Calculated properties

With r²SCAN+rVV10+SOC, we obtain for a sheet of 14H-PbI2 (P3m1) (3 layers) an ionization potential of 6.25 eV.

With r2SCAN, we obtain for the (100) surface of SnGeSi4 (I-4m2, tetragonal) (8.0 Å slab, dangling bonds saturated with H) an ionization potential of 4.58 eV.